## single Ru adatom on Ru(0001) with a 3:1 Ru:Ni mixed surface layer
transition-state theory on PBEsol with r2SCAN+rVV10's prefactor results
remark: not checked against measurements; the added element's arrangement is assumed
single-path hopping rate in the most favourable direction at 25 °C: 0.0011 s⁻¹
single-path hopping rate in the most favourable direction at 100 °C: 1.6 s⁻¹
single-path hopping rate in the most favourable direction at 250 °C: 6200 s⁻¹
single-path hopping rate in the most favourable direction at 400 °C: 610000 s⁻¹

## adsorbed Ru monomer on a pseudomorphic Ni double layer on Cu(100)
transition-state theory on PBEsol results
remark: not checked against measurements; the added element's arrangement is assumed
single-path hopping rate in the most favourable direction at 25 °C: 0.00027 s⁻¹
single-path hopping rate in the most favourable direction at 100 °C: 0.45 s⁻¹
single-path hopping rate in the most favourable direction at 250 °C: 2100 s⁻¹
single-path hopping rate in the most favourable direction at 400 °C: 230000 s⁻¹

## single Mo adatom on Ta(110) with Ti in a quarter of its top layer
transition-state theory on RPBE with PBEsol's prefactor results
remark: not checked against measurements; the added element's arrangement is assumed
single-path hopping rate in the most favourable direction at 25 °C: 14 s⁻¹
single-path hopping rate in the most favourable direction at 100 °C: 2400 s⁻¹
single-path hopping rate in the most favourable direction at 250 °C: 910000 s⁻¹
single-path hopping rate in the most favourable direction at 400 °C: 2.4e+07 s⁻¹

## single Ir adatom on Ir(111) with a 3:1 Ir:Ru mixed surface layer
transition-state theory on RPBE with r2SCAN+rVV10's prefactor results
remark: not checked against measurements; the added element's arrangement is assumed
single-path hopping rate in the most favourable direction at 25 °C: 250000 s⁻¹
single-path hopping rate in the most favourable direction at 100 °C: 6.3e+06 s⁻¹
single-path hopping rate in the most favourable direction at 250 °C: 2.5e+08 s⁻¹
single-path hopping rate in the most favourable direction at 400 °C: 1.9e+09 s⁻¹

## a single Ru adatom on Mo(110) with Ag in a quarter of its top layer
transition-state theory on r2SCAN+rVV10 results
remark: not checked against measurements; the adatom is metastable, as it's lower once it enters or rearranges the surface; the added element's arrangement is assumed
single-path hopping rate in the most favourable direction at 25 °C: 1.7e-18 s⁻¹
single-path hopping rate in the most favourable direction at 100 °C: 2.1e-12 s⁻¹
single-path hopping rate in the most favourable direction at 250 °C: 1.8e-05 s⁻¹
single-path hopping rate in the most favourable direction at 400 °C: 0.13 s⁻¹

## a single O adatom on W(110)
transition-state theory on RPBE with r2SCAN+rVV10's prefactor results
remark: the same calculation in r2SCAN+rVV10 missed its lab check on barriers
single-path hopping rate in the most favourable direction at 25 °C: 300000 s⁻¹
single-path hopping rate in the most favourable direction at 100 °C: 9.3e+06 s⁻¹
single-path hopping rate in the most favourable direction at 250 °C: 4.6e+08 s⁻¹
single-path hopping rate in the most favourable direction at 400 °C: 4e+09 s⁻¹